Simulation summary

| Compound | Space group | Method | Remark | ΔH_f [eV atom⁻¹] |
|---|---|---|---|---|
| BaAl4O7 (barium aluminum oxide) | #176 | LDA | doubtful: it includes the strain energy of another functional's geometry | -3.46 |
| Sn2HgBi2 intermetallic | #127 | PBEsol | - | 0.06 |